Simulation summary

compound  system  functional  remark  result
N dangling bond (backed by three Ga) with S in place of the N near the interface of SiO2 on the polar faces of GaN  at a depth of 1.0 Å in GaN, measured from interface 2 between its N face (000-1) and SiO2  HISS  one site in one model; the same calculation in HSE06 missed its lab check  energy of the +1/0 transition level relative to the valence-band edge of GaN 0.02 eV
Ga vacancy near the interface of Al2O3 on GaN(0001)  6.1 Å into GaN from interface 1, Ga-face GaN (0001) / Al2O3, 4-fold N coordination  r2SCAN  one site in one model; a metastable level in HSE06; the defect moves or rebonds away from this site; not converged with the cell's size; the same calculation in HSE06 missed its lab check  energy of the +3/0 transition level relative to the valence-band edge of GaN 0.26 eV
interstitial H in the near-interface region of a pseudomorphic Al0.25Ga0.75N/GaN(0001) heterostructure  5.0 Å into the Al0.25Ga0.75N from interface 1, the Ga face, (0001), of GaN against Al0.25Ga0.75N, bonded to 1 N at charge +1, bonded to 1 Al + 2 Ga at charge -1  r2SCAN  one site in one model; a metastable level in HSE06; the same calculation in HSE06 missed its lab check  energy of the 0/-1 transition level relative to the valence-band edge of GaN 1.45 eV
a Ga dangling bond (backed by three N) with added Cl near the interface of Al2SiO5 on GaN(0001)  0.8 Å into the GaN from interface 1, the Ga face, (0001), of GaN against Al2SiO5  HSE06  one site in one model; a lower structure may be missing; the passivant also bonds to other atoms; includes a wider rearrangement of the stack; this method missed its lab check  energy of the +2/0 transition level relative to the valence-band edge of GaN 0.60 eV
single nitrogen vacancy near the interface of fully strained Al0.5Ga0.5N on (0001)-oriented GaN  Al0.5Ga0.5N side of interface 1, which is the Ga-polar (0001) face of GaN, 1.0 Å in, 1 Al + 3 Ga nearest neighbours  r2SCAN  one site in one model; one charge is only metastable; the same calculation in HSE06 missed its lab check  energy of the +3/+2 transition level relative to the valence-band edge of GaN -0.09 eV; energy of the +3/+1 transition level relative to the valence-band edge of GaN -0.09 eV; energy of the +2/+1 transition level relative to the valence-band edge of GaN -0.09 eV; energy of the +1/0 transition level relative to the valence-band edge of GaN 2.50 eV; energy of the 0/-1 transition level relative to the valence-band edge of GaN 2.75 eV
vacant N site near the interface of Si3N4 on both polar faces of GaN  1.4 Å into amorphous Si3N4 from interface 2 (N face, (000-1), of GaN), site bonded to 3 Si  TASK  one site in one model; a metastable level in HSE06; not converged with the cell's size; the same calculation in HSE06 missed its lab check  energy of the 0/-1 transition level relative to the valence-band edge of GaN 1.74 eV